{"compound": "Y2LuScO6", "space_group": "R3", "method": "PBEsol", "remark": "doubtful", "reciprocal of the direction-averaged inverse hole effective mass [m₀]": 1.750}
{"compound": "ordered Mg0.6Zn0.4O", "space_group": "C2/m", "method": "PBEsol", "remark": "doubtful", "reciprocal of the direction-averaged inverse hole effective mass [m₀]": 1.475}